Calculated properties

vdW-DF2 predicts that rhombohedral B2Ga3Sb5 in R3m, no. 160 has an average volume per atom of 28.2 Å³ per atom.
rigid-ion Morse (force field) predicts that monoclinic GeO6Si2 in C2, no. 5 (-3% uniaxial strain along [100]) has an energy relative to the unstrained structure of 2.226 meV atom⁻¹ and a tension-positive uniaxial stress of -1.695 GPa.
PET-OMat-S (machine-learned potential) gives trigonal Al5As3GaP3 in P3m1, no. 156 a B0 of 73 GPa.
PW91 predicts that cubic AlB3P4 in P-43m, no. 215 has a theoretical band gap of 1.00 eV.
PET-MAD-S 1.6+D3(BJ) (machine-learned potential) gives trigonal Hg4S3Te5Zn4 in P3m1, no. 156 a Voigt–Reuss–Hill shear modulus of 17.82 GPa, an E_VRH of 47.85 GPa, a single-crystal elastic constant C11 of 70.13 GPa, a single-crystal elastic constant C12 of 37.88 GPa, a single-crystal elastic constant C13 of 35.71 GPa and a single-crystal elastic constant C33 of 102.1 GPa.
DFT (PBE) gives AgCu2Al in P-6m2 (remark: doubtful) an average DOS within approximately ±0.2 eV of the Fermi level of 0.209 states/eV per atom.
DFT (PBE) predicts that monoclinic CdClInS2 in P2/m, no. 10 has an electron effective mass of 0.20 mₑ.
revTPSS gives Co2Pt3PdNi2 in Pmm2 a net spin moment of 0.88 Bohr magnetons per atom.
DFT (PBE) gives trigonal CdMgO4Zn2 in P3m1, no. 156 an elastic Debye temperature θD of 356.1 K.
CHGNet 0.3.0 (machine-learned potential) predicts that trigonal BaSb2O6 (barium antimonate) in P-31m, no. 162 (-1.2% biaxial strain in the (0001) plane) has a lowest ω_opt(Γ) (< 0 if imaginary) of 81.00 1/cm.
DFT (PBE) predicts that ScCdInO4 in Imma (-1.5% uniaxial strain along [100]) has an average volume per atom of 13.9 Å³ per atom.
r2SCAN+rVV10 gives ScAlO3 in C2/m a theoretical band gap of 4.84 eV.